Computed values

- an isolated pair of neutral Cr and Pd atoms, lowest electronic state found, spin-unrestricted: scalar-relativistic r2SCAN expectation value of the S² operator with the atoms 0.25 Å apart 2.00, expectation value of the S² operator with the atoms 0.3 Å apart 0.00, expectation value of the S² operator with the atoms 0.35 Å apart 0.00, expectation value of the S² operator with the atoms 0.4 Å apart 2.01, expectation value of the S² operator with the atoms 0.45 Å apart 2.01, expectation value of the S² operator with the atoms 0.5 Å apart 2.02
- an isolated pair of neutral Hg atoms, lowest electronic state found, spin-unrestricted: scalar-relativistic r2SCAN expectation value of the S² operator with the atoms 0.45 Å apart 2.01, expectation value of the S² operator with the atoms 0.5 Å apart 1.00, expectation value of the S² operator with the atoms 0.6 Å apart 2.01, expectation value of the S² operator with the atoms 0.7 Å apart 2.01, expectation value of the S² operator with the atoms 0.8 Å apart 2.01, expectation value of the S² operator with the atoms 0.9 Å apart 2.01
- an isolated pair of neutral F and Ne atoms, lowest electronic state found, spin-unrestricted: scalar-relativistic r2SCAN expectation value of the S² operator with the atoms 0.07 Å apart 0.75, expectation value of the S² operator with the atoms 0.1 Å apart 0.75, expectation value of the S² operator with the atoms 0.125 Å apart 0.75, expectation value of the S² operator with the atoms 0.15 Å apart 0.75, expectation value of the S² operator with the atoms 0.2 Å apart 0.77, expectation value of the S² operator with the atoms 0.25 Å apart 0.78
- an isolated pair of neutral Fe and Tc atoms, lowest electronic state found, spin-unrestricted: scalar-relativistic r2SCAN expectation value of the S² operator with the atoms 0.25 Å apart 0.75, expectation value of the S² operator with the atoms 0.3 Å apart 0.76, expectation value of the S² operator with the atoms 0.35 Å apart 0.76, expectation value of the S² operator with the atoms 0.4 Å apart 0.76, expectation value of the S² operator with the atoms 0.45 Å apart 0.76, expectation value of the S² operator with the atoms 0.5 Å apart 0.76
- isolated neutral Hf–Os atom pair, lowest electronic state found, unrestricted calculation: scalar-relativistic r2SCAN expectation value of the S² operator with the atoms 0.45 Å apart 0.00, expectation value of the S² operator with the atoms 0.5 Å apart 2.01, expectation value of the S² operator with the atoms 0.6 Å apart 2.00, expectation value of the S² operator with the atoms 0.7 Å apart 2.00, expectation value of the S² operator with the atoms 0.8 Å apart 2.00, expectation value of the S² operator with the atoms 0.9 Å apart 0.54
- isolated neutral V–Cu atom pair, lowest electronic state found, unrestricted calculation: scalar-relativistic r2SCAN expectation value of the S² operator with the atoms 1.8 Å apart 6.03, expectation value of the S² operator with the atoms 2 Å apart 6.04
- an isolated pair of neutral Sr and Au atoms, lowest electronic state found, spin-unrestricted: scalar-relativistic r2SCAN expectation value of the S² operator with the atoms 0.35 Å apart 3.76, expectation value of the S² operator with the atoms 0.4 Å apart 3.76, expectation value of the S² operator with the atoms 0.45 Å apart 3.76, expectation value of the S² operator with the atoms 0.5 Å apart 3.76, expectation value of the S² operator with the atoms 0.6 Å apart 3.76, expectation value of the S² operator with the atoms 0.7 Å apart 3.75
- an isolated pair of neutral Be and Cs atoms, lowest electronic state found, spin-unrestricted: scalar-relativistic r2SCAN expectation value of the S² operator with the atoms 2.6 Å apart 0.77, expectation value of the S² operator with the atoms 2.8 Å apart 0.77, expectation value of the S² operator with the atoms 3 Å apart 0.76, expectation value of the S² operator with the atoms 3.25 Å apart 0.77
- isolated neutral Cr–Xe atom pair, lowest electronic state found, unrestricted calculation: scalar-relativistic r2SCAN expectation value of the S² operator with the atoms 1.3 Å apart 6.02, expectation value of the S² operator with the atoms 1.4 Å apart 6.02, expectation value of the S² operator with the atoms 1.5 Å apart 6.02, expectation value of the S² operator with the atoms 1.6 Å apart 6.03, expectation value of the S² operator with the atoms 1.8 Å apart 6.12, expectation value of the S² operator with the atoms 2 Å apart 12.01
- isolated neutral He–Ti atom pair, lowest electronic state found, unrestricted calculation: scalar-relativistic r2SCAN expectation value of the S² operator with the atoms 0.25 Å apart 6.00, expectation value of the S² operator with the atoms 0.3 Å apart 6.00, expectation value of the S² operator with the atoms 0.35 Å apart 6.00, expectation value of the S² operator with the atoms 0.4 Å apart 2.01, expectation value of the S² operator with the atoms 0.45 Å apart 2.01, expectation value of the S² operator with the atoms 0.5 Å apart 2.01
- isolated neutral N–Ag atom pair, lowest electronic state found, unrestricted calculation: scalar-relativistic r2SCAN expectation value of the S² operator with the atoms 1.6 Å apart 2.02, expectation value of the S² operator with the atoms 1.8 Å apart 2.05, expectation value of the S² operator with the atoms 2 Å apart 2.10
- isolated neutral Co–Tc atom pair, lowest electronic state found, unrestricted calculation: scalar-relativistic r2SCAN expectation value of the S² operator with the atoms 0.6 Å apart 6.03, expectation value of the S² operator with the atoms 0.7 Å apart 6.03, expectation value of the S² operator with the atoms 0.8 Å apart 6.03, expectation value of the S² operator with the atoms 0.9 Å apart 6.09, expectation value of the S² operator with the atoms 1 Å apart 2.04, expectation value of the S² operator with the atoms 1.1 Å apart 2.10